Simulation summary

- amorphous SiO2 surface at a coverage of 4.1 OH per nm², C atom (in a molecule with no bond to the surface; bonded to O and 3 C) of intact adsorbed tBuOH, surface coverage 0.69 nm⁻²: r2SCAN ΔSCF on r2SCAN+rVV10 geometries (remark: not checked against measurements; one small patch, and a learned potential made the glass; the surface is metastable, as it has a lower form) core-level C 1s binding-energy shift (relative to C bonded to O and 3 C in gaseous tBuOH) 0.12 eV, initial-state part of the C 1s shift (relative to C bonded to O and 3 C in gaseous tBuOH) 0.87 eV, final-state (screening) part of the C 1s shift (relative to C bonded to O and 3 C in gaseous tBuOH) -0.75 eV
- clean Ta(110) surface, C atom (bonded to 2 C and N, and to Ta of the surface) of intact adsorbed aniline, surface coverage 0.81 nm⁻²: r2SCAN ΔSCF on r2SCAN+rVV10 geometries (remark: not checked against measurements) core-level C 1s binding-energy shift (relative to C bonded to N and 2 C in gaseous aniline, after adding the adsorbate-free surface's work function) -0.35 eV, initial-state part of the C 1s shift (relative to C bonded to N and 2 C in gaseous aniline, after adding the adsorbate-free surface's work function) 2.94 eV, final-state (screening) part of the C 1s shift (relative to C bonded to N and 2 C in gaseous aniline, after adding the adsorbate-free surface's work function) -3.29 eV